Calculated properties

Within PET-MAD-S 1.6 (machine-learned potential), triclinic Sn<sub>4</sub>Au<sub>3</sub>Ag<sub>3</sub>Sb<sub>4</sub> in P-1 (remark: doubtful: a label or description may not fit the structure that was computed) is found to have a mixing energy relative to Au<sub>3</sub>Sn<sub>2</sub>Sb<sub>2</sub> and Ag<sub>3</sub>Sn<sub>2</sub>Sb<sub>2</sub> in the C2/m structure of 5.106 meV atom⁻¹.
A neutral H interstitial in CrMnFeGa in F-43m (32-atom cell) was studied in DFT (PBEsol), where its largest atomic shift in the host crystal equals 0.242 angstrom.